Calculations on KInS2 [R3m] with PBEsol yield a ΔEf of -0.93 eV per atom.